According to r2SCAN+rVV10, orthorhombic La<sub>2</sub>CCl<sub>2</sub> in Immm has a maximum on-site magnetic moment of 0.08 μ_B, a saturation magnetization of 0.04 T, an absolute spin polarisation at the Fermi level of 6 % and an energy advantage of parallel spin alignment over the best alternative arrangement of 74 meV per magnetic atom.

According to DFT (r2SCAN), tetragonal Lu<sub>3</sub>Zr<sub>4</sub>Pd<sub>8</sub> in I4mm has an average volume per atom of 18.9 Å³ per atom.

At the DFT (r2SCAN) level, a neutral Ag vacancy defect (Vac<sub>Ag</sub>) in orthorhombic Li<sub>3</sub>AgO<sub>2</sub> in Iba2 (Ag-rich) shows an E<sub>f</sub> of 0.47 eV.

According to DFT (r2SCAN), the (001) surface of BaNiSn3 in I4mm (no spin) has a surface energy σ of 0.75 J/m2.